When LaAl0.25Lu0.75O3/KNb0.5Sb0.5O3 on KNb0.5Sb0.5O3(001) is calculated with a dielectric-dependent hybrid+SOC (remark: this method failed a lab check: barrier for electrons), the conduction band discontinuity ΔE$_{c}$ (positive if higher in KNb$_{0.5}$Sb$_{0.5}$O$_{3}$) is -2.67 eV. We ran HSE06+SOC on the Hg$_{0.625}$Zn$_{0.375}$S$_{0.8125}$Te$_{0.1875}$–Zn$_{0.0625}$Cd$_{0.5}$Mg$_{0.4375}$S$_{0.625}$Se$_{0.375}$ heterointerface, pseudomorphic on Zn$_{0.0625}$Cd$_{0.9375}$S(001) and found that its conduction band discontinuity ΔE$_{c}$ (positive if higher in Zn$_{0.0625}$Cd$_{0.5}$Mg$_{0.4375}$S$_{0.625}$Se$_{0.375}$) is 0.951 eV, its valence band discontinuity ΔE$_{v}$ (positive if higher in Hg$_{0.625}$Zn$_{0.375}$S$_{0.8125}$Te$_{0.1875}$) is 0.837 eV, its calculated energy gap of Hg$_{0.625}$Zn$_{0.375}$S$_{0.8125}$Te$_{0.1875}$ is 0.883 eV and its calculated energy gap of Zn$_{0.0625}$Cd$_{0.5}$Mg$_{0.4375}$S$_{0.625}$Se$_{0.375}$ is 2.67 eV. When the Sr$_{0.5}$Ca$_{0.5}$SnO$_{3}$–NaTaO$_{3}$ heterointerface, pseudomorphic on SrTiO$_{3}$(001) is calculated with a dielectric-dependent hybrid+SOC (remark: this method failed a lab check: barrier for electrons), the conduction band discontinuity ΔE$_{c}$ (positive if higher in NaTaO$_{3}$) is -0.192 eV. We ran a dielectric-dependent hybrid+SOC on the AgNbO$_{3}$–NaSbO$_{3}$ heterointerface, pseudomorphic on Ca$_{0.5}$Pb$_{0.5}$Zr$_{0.5}$Ge$_{0.5}$O$_{3}$(001) (remark: this method failed a lab check: barrier for electrons) and found that its conduction band discontinuity ΔE$_{c}$ (positive if higher in NaSbO$_{3}$) is -0.570 eV. We ran HSE06+SOC on the In$_{0.1875}$Ga$_{0.8125}$As$_{0.6875}$Sb$_{0.3125}$–In$_{0.1875}$Al$_{0.5625}$Ga$_{0.25}$As$_{0.375}$Sb$_{0.625}$ heterointerface, pseudomorphic on InP(001) and found that its conduction band discontinuity ΔE$_{c}$ (positive if higher in In$_{0.1875}$Al$_{0.5625}$Ga$_{0.25}$As$_{0.375}$Sb$_{0.625}$) is 0.775 eV, its valence band discontinuity ΔE$_{v}$ (positive if higher in In$_{0.1875}$Ga$_{0.8125}$As$_{0.6875}$Sb$_{0.3125}$) is -0.0651 eV, its calculated energy gap of In$_{0.1875}$Ga$_{0.8125}$As$_{0.6875}$Sb$_{0.3125}$ is 0.569 eV and its calculated energy gap of In$_{0.1875}$Al$_{0.5625}$Ga$_{0.25}$As$_{0.375}$Sb$_{0.625}$ is 1.28 eV. When In0.625Ga0.375As0.9375P0.0625/In0.4375Al0.5625As on InP(001) is calculated with HSE06+SOC, the conduction band discontinuity ΔE$_{c}$ (positive if higher in In$_{0.4375}$Al$_{0.5625}$As) is 0.651 eV, the valence band discontinuity ΔE$_{v}$ (positive if higher in In$_{0.625}$Ga$_{0.375}$As$_{0.9375}$P$_{0.0625}$) is 0.282 eV, the calculated energy gap of In$_{0.625}$Ga$_{0.375}$As$_{0.9375}$P$_{0.0625}$ is 0.595 eV and the calculated energy gap of In$_{0.4375}$Al$_{0.5625}$As is 1.53 eV. We ran HSE06+SOC on In0.3125Ga0.6875As/In0.375Al0.5625Ga0.0625As on In0.25Al0.75As(001) and found that its conduction band discontinuity ΔE$_{c}$ (positive if higher in In$_{0.375}$Al$_{0.5625}$Ga$_{0.0625}$As) is 0.544 eV, its valence band discontinuity ΔE$_{v}$ (positive if higher in In$_{0.3125}$Ga$_{0.6875}$As) is 0.283 eV, its calculated energy gap of In$_{0.3125}$Ga$_{0.6875}$As is 0.801 eV and its calculated energy gap of In$_{0.375}$Al$_{0.5625}$Ga$_{0.0625}$As is 1.63 eV. When the InGaAs (75% In)–AlSb heterointerface, pseudomorphic on In$_{0.875}$Al$_{0.125}$As(001) is calculated with HSE06+SOC, the conduction band discontinuity ΔE$_{c}$ (positive if higher in AlSb) is 1.26 eV, the valence band discontinuity ΔE$_{v}$ (positive if higher in In$_{0.75}$Ga$_{0.25}$As) is -0.259 eV, the calculated energy gap of In$_{0.75}$Ga$_{0.25}$As is 0.330 eV and the calculated energy gap of AlSb is 1.33 eV.